amorphous In-Zn mixed oxide with a molar In-to-Zn ratio of 1:2, In atom (bonded to 4 O and 1 H; to 5 O without the defect; 1.89 Å from the defect) at an O vacancy holding one H (charge +1; as H on metal; the missing O was bonded to 2 In and 1 Zn; nearest metals Zn at 1.8 Å, In at 2.0 Å, In at 2.3 Å, In at 3.2 Å and Zn at 3.5 Å)
functional: r2SCAN
remark: not checked against measurements; a learned potential made the glass; without the cell's charged background, about 0.2 eV higher per unit of positive charge; with the core hole its sign may differ
initial-state In 1s core-level shift (CLS) from the mean In binding energy in the defect-free film: 0.69 eV
In 1s binding energy shift without final-state effects, relative to the same atom in the absence of the defect: 0.75 eV

amorphous In-Ga mixed oxide with a molar In-to-Ga ratio of 1:5, O atom (neighbours Ga at 1.89 Å (which has 5 O), Ga at 1.91 Å (4 O), In at 2.20 Å (5 O); 2.2 Å from the defect) at an O vacancy holding one H (charge +1; as H on metal; the missing O was bonded to 3 Ga; nearest metals Ga at 1.9 Å, Ga at 2.1 Å, Ga at 2.4 Å, Ga at 3.4 Å and Ga at 3.6 Å)
functional: LAK ΔSCF on r2SCAN geometries
remark: not checked against measurements; a learned potential made the glass; includes a lasting rearrangement of the glass; without the cell's charged background, about 0.2 eV higher per unit of positive charge
O 1s chemical shift in binding energy, referenced to the average of all O sites in the defect-free film: 0.21 eV

adsorbate-free AlN(10-10), ordered monolayer of the alcohol C18H38O (R-OH → RO* + H*, R = octadecyl, H* on a surface anion), 2.59 molecules per nm², 2 per cell
functional: rev-vdW-DF2
remark: this kind of calculation missed its lab check
SAM thickness (uncoated surface's top atom to molecules' top atom, H atoms excluded): 12.1 Å

amorphous indium gallium zinc oxide with an atomic ratio of In:Ga:Zn = 5:1:6, O atom (bonded to 2 In and 1 Zn; 1.87 Å from the defect) at interstitial H (charge -1; as a hydroxyl; nearest metals Zn at 2.3 Å, Zn at 2.6 Å, In at 2.7 Å, In at 2.9 Å and In at 2.9 Å)
functional: r2SCAN
remark: not checked against measurements; a learned potential made the glass; it may ionize in a larger cell; metals trap two of the electrons, and in HSE06 such forms are almost never as stable as charge +1; includes a lasting rearrangement of the glass; without the cell's charged background, about 0.2 eV higher per unit of positive charge; with the core hole its sign may differ
initial-state O 1s core-level shift (CLS) from the mean O binding energy in the defect-free film: -0.04 eV
O 1s binding energy shift without final-state effects, relative to the same atom in the absence of the defect: 0.26 eV

amorphous In-Zn mixed oxide with a molar In-to-Zn ratio of 1:5, O atom (neighbours Zn at 2.00 Å (which has 4 O), Zn at 2.00 Å (3 O), Zn at 2.14 Å (4 O), In at 2.22 Å (6 O); 3.25 Å from the defect) at an O vacancy (charge 0; the missing O was bonded to 4 Zn; nearest metals Zn at 1.6 Å, Zn at 1.8 Å, Zn at 1.8 Å, Zn at 2.2 Å and Zn at 2.7 Å)
functional: r2SCAN
remark: not checked against measurements; a learned potential made the glass; it may ionize in a larger cell; with the core hole its sign may differ
initial-state O 1s core-level shift (CLS) from the mean O binding energy in the defect-free film: -0.05 eV
O 1s binding energy shift without final-state effects, relative to the same atom in the absence of the defect: 0.26 eV

magnesium monoxide, complex of boron incorporated on the magnesium sublattice and boron incorporated on the magnesium sublattice, charge 0, atom: O with 1 B at 1.49 Å and 4 Mg at 1.98 to 2.29 Å, 1.5 Å from the defect
functional: HSE06 ΔSCF on r2SCAN geometries
remark: such values missed their lab check
EB(O 1s) − EB(O 1s, perfect crystal): 0.67 eV

an O vacancy near the interface of amorphous SiO2 on amorphous InGaZnO4, 0.7 Å into the amorphous InGaZnO4 from interface 2
functional: HSE06
remark: one site in one model; one charge is only metastable; includes a wider rearrangement of the stack; this method missed its lab check
defect level (0/-2) above EV of a-InGaZnO4: 4.11 eV
defect level (-1/-2) above EV of a-InGaZnO4: 3.84 eV

ruthenium monosilicide (space group Pm-3m, #221), vacancy-mediated migration of palladium, on Si's site, paired with a vacancy of Si
functional: optB86b-vdW on r2SCAN geometries
remark: not checked against measurements; may not be converged with the cell's size
binding energy of the solute–vacancy pair (positive values mean binding): -0.11 eV

amorphous InGaZnO4 surface model (OH coverage = 6.9 nm⁻²), band of the O-H stretch of hydrogen-bonded OH bonded to Ga and In (one mode per cell) at the reacting site after the step O-H* + O-SiH2(NEt2)* → (O)2SiH2* + HNEt2 (earlier: SiH2(NEt2)2 binds at O-H and loses NEt2 as HNEt2), 1.2 nm² cell
functional: PBEsol
remark: one small patch, and a learned potential made the glass; the product may have lower forms
average bond length for the stretching mode: 1.006 Å

amorphous Al2O3 with 7.2 F per nm², N atom (bonded to 2 C and Si, and to Al of the surface; N-C 1.49 Å, N-Si 1.79 Å, N-surface Al 2.22 Å) of intact adsorbed SiMe2(NMe2)2, coverage 0.90 per nm²
functional: r2SCAN on r2SCAN+rVV10 geometries
remark: one small patch, and a learned potential made the glass; the surface is metastable, as it has a lower form
ground-state partial charge on N from Bader analysis: -1.54 e
Bader charge of N with the core hole (hole charge included): -1.34 e
Bader electrons gained by the adsorbate upon core-hole creation (overestimates the charge transfer): 0.11

the reaction Al(dmap)Cl2* → Al(dmap)Cl* + Cl* on Al/Cu-terminated θ-CuAl2(101), dmap: 1-dimethylamino-2-propoxide
functional: harmonic transition-state theory on rev-vdW-DF2
remark: this method missed its lab check on barriers
decadic logarithm of the forward rate coefficient in s⁻¹ at 200 °C: 8.8
decadic logarithm of the forward rate coefficient in s⁻¹ at 300 °C: 9.4
decadic logarithm of the forward rate coefficient in s⁻¹ at 400 °C: 9.9
log10 of the reverse rate constant in s⁻¹ at 300 °C, per site at unit coverages: 8.5
base-10 logarithm of the reactive sticking coefficient at 300 °C: 0.0

H-decorated N vacancy close to the interface of Si3N4 on Si(001), 3.7 Å into the amorphous Si3N4 from interface 1
functional: r2SCAN
remark: one site in one model; shallow levels aren't counted
charge state of lowest formation energy over the whole Si band gap: 0.00 e

zirconium disilicide (space group Cmcm, #63), lithium incorporated on the zirconium sublattice, rich limits set by the pure elements or spontaneous vacancies, ignoring other compounds
functional: RPBE on r2SCAN geometries
remark: not checked against measurements
dissolution energy of Li from bulk Li (Zr-rich): 2.07 eV
dissolution energy of Li from bulk Li (Si-rich): 0.41 eV

layered hexagonal (held flat) ZnO with Na on 8.33% of the cation sites and compensating vacancies on 4.17% of the O sites, stress-free, one quasi-random Zn44Na4O46 cell
functional: PBEsol
remark: not checked against measurements
total energy relative to the wurtzite structure: 95.7 meV per formula unit

m-hafnium(IV) oxide, complex of barium incorporated on the hafnium sublattice and sulfur incorporated on the oxygen sublattice, in its lowest form at each charge
functional: r2SCAN
remark: its two charges lie on unlike sites or axes; not checked against measurements
trap level Et − Ev (2+/0): 1.52 eV
linear pressure coefficient of ε(+2/0) − E_VBM: -1 meV/GPa
d(EC − ET)/dp, +2/0 level: 6 meV/GPa

Ga7AlAs8 (space group F-43m, #216), barium incorporated on the aluminum sublattice, an ordered alloy
functional: DD-RSH-CAM
r_min(Ba–As), charge state q = +1: 2.89 Å
Ba dopant offset from the lattice site at q = +1: 1.17 Å
r_min(Ba–As), charge state q = 0: 2.93 Å
Ba dopant offset from the lattice site at q = 0: 1.01 Å
r_min(Ba–As), charge state q = -1: 2.93 Å
Ba dopant offset from the lattice site at q = -1: 1.00 Å

trimolybdenum silicide (space group Pm-3n, #223), chromium incorporated on the silicon sublattice, rich limits set by the pure elements or spontaneous vacancies, ignoring other compounds
functional: optB86b-vdW on r2SCAN geometries
remark: not checked against measurements
dissolution energy of Cr from bulk Cr (Mo-rich): 0.73 eV
dissolution energy of Cr from bulk Cr (Si-rich): 1.96 eV

amorphous In-Ga mixed oxide with a molar In-to-Ga ratio of 1:1, In atom (with a share of the trapped electrons; neighbours O at 2.07, 2.17, 2.48 and 2.62 Å; nearest metal In at 2.73 Å; 2.67 Å from the defect) at interstitial H (charge -1; as a hydroxyl; nearest metals Ga at 2.4 Å, Ga at 2.6 Å, Ga at 2.6 Å, In at 2.7 Å and In at 3.4 Å)
functional: LAK ΔSCF on r2SCAN geometries
remark: not checked against measurements; a learned potential made the glass; metals trap two of the electrons, and in HSE06 such forms are almost never as stable as charge +1; without the cell's charged background, about 0.2 eV higher per unit of positive charge
In 3d chemical shift in binding energy, referenced to the average of all In sites in the defect-free film: -0.26 eV

MgCp2 adsorbed on α-cristobalite SiO2(101) with 4.9 F per nm², coverage 0.61 per nm², intact
functional: rev-vdW-DF2//r2SCAN+rVV10
remark: not checked against measurements
electronic adsorption energy ΔE_ads, exothermic negative: -0.37 eV

hafnium zirconate (space group Pc, #7), complex of nitrogen incorporated on the oxygen sublattice and strontium incorporated on the hafnium sublattice, polar orthorhombic phase, Hf and Zr in alternate (001) planes, charge 0, spin 1/2, on the O site with 2 Hf and 1 Zr at a mean 2.11 Å, about C1 symmetry, nucleus: Sr with 7 O at 2.34 to 2.93 Å and 1 N at 2.70 Å, part of the defect, 2.7 Å from the atom with the most spin
functional: r2SCAN on HSE06 geometries
remark: the isotropic part lacks core polarization
⁸⁷Sr Fermi contact constant a: 0.96 MHz
axial part (A∥ − A_iso)/2 of the ⁸⁷Sr hyperfine interaction: -0.35 MHz

clean Nb(110), ordered monolayer of the phosphonic acid C8H19O3P (R-PO(OH)2 → RPO3H* + ½ H2, R = octyl)
functional: optB88-vdW on rev-vdW-DF2 geometries
remark: not checked against measurements; a small difference, which magnifies errors
reaction energy per additional molecule as coverage goes from 3.72 to 4.34 nm⁻² (negative if favourable): -3.8 eV
reaction energy per additional molecule as coverage goes from 4.34 to 5.21 nm⁻² (negative if favourable): -3.4 eV

elementary step *SiH2Cl2 → *SiH2Cl + *Cl on Si-terminated C54-TiSi2(111) in the presence of 4.4 preadsorbed CH3CH(CH3)O per nm², 1.36 nm² cell
functional: harmonic transition-state theory on r2SCAN+rVV10//rev-vdW-DF2
remark: the same calculation in rev-vdW-DF2 missed its lab check on clean surfaces' barriers; the surface itself rearranges; the layer rearranges into a higher form than its reference, and a lower one may exist; the layer has a lower arrangement that the search missed; counts from the reactant's rearranged layer; the top may be too high, as its layer is in a higher form than the reactant's; the search may have missed a lower arrangement of the layer; getting through the layer probably has a higher barrier
log10 of the reverse rate constant in s⁻¹ at 300 °C, per site at unit coverages: 6.0

4H-carborundum, complex of titanium incorporated on the silicon sublattice and a carbon-site vacancy, 4H polytype, charge -2, on the C site with 4 Si at 1.88 to 1.90 Å and the Si site with 4 C at 1.88 to 1.89 Å, atom: Ti with 3 C at 2.12 to 2.19 Å and 3 Si at 2.59 to 2.64 Å, part of the defect
functional: HSE06 ΔSCF on r2SCAN geometries
remark: such values missed their lab check, which had only other elements
Ti 2p core-level binding energy shift relative to substitutional Ti on the Si site in charge state 0: -1.91 eV

clean Au(111), ordered monolayer of the thiol C11H24OS (R-SH → RS* + ½ H2, R = 11-hydroxyundecyl), 4.58 molecules per nm², 1 per cell
functional: r2SCAN+rVV10 on rev-vdW-DF2 geometries
remark: not checked against measurements; without the herringbone reconstruction
WF of the uncoated surface: 5.25 eV